Calculated properties

PbSi3C (space group C2/m, No. 12), P = 8 GPa by rev-vdW-DF2 => distance from C to its farthest first-shell neighbor 1.542 Å, volume change -10.23 %
Ta2NbN3 (space group P-62m, No. 189), P = 4 GPa by SevenNet-l3i5 (machine-learned potential) => volume 11.5 Å³/atom